Simulation summary

compound & system & theory & remark & result \\
\hline
(111) face of bare aluminum & ordered monolayer of the phosphonic acid C6H7O3P (R-PO(OH)2 → RPO3H* + ½ H2, R = phenyl) & rev-vdW-DF2 & this kind of calculation missed its lab check & coverage Γ of lowest E per molecule (tested at 3.63, 4.15 and 4.84) 3.63 molecules/nm² \\
bare rutile SnO2(110) & ordered monolayer of the phosphonic acid C7H9O3P (R-PO(OH)2 → RPO3H* + H*, R = benzyl, H* on a surface anion) & BEEF-vdW on rev-vdW-DF2 geometries & this kind of calculation missed its lab check; sensitive to the slab's thickness; at one density or more, not every molecule is bonded to the surface; at one density or more, a proton has passed between the heads, so the equation gives their average form; at one density or more, protons moved, so the layer isn't quite the equation's product & coverage Γ of lowest E per molecule (tested at 2.33, 3.11 and 4.66) 2.33 molecules/nm² \\
(111) face of bare nickel & ordered monolayer of the sulfonic acid C12H26O3S (R-SO3H → RSO3* + ½ H2, R = dodecyl) & rev-vdW-DF2 & this kind of calculation missed its lab check & coverage Γ of lowest E per molecule (tested at 3.21, 3.85 and 4.81) 4.81 molecules/nm² \\
pristine (1$\bar{1}$02) face of the α polymorph of Al$_2$O$_3$ & ordered monolayer of the amine C4H11N (R-NH2 → RNH2*, R = butyl) & optB88-vdW on rev-vdW-DF2 geometries & this kind of calculation missed its lab check & optimal packing density in terms of energy per molecule, comparing 2.74 and 4.11 2.74 molecules/nm² \\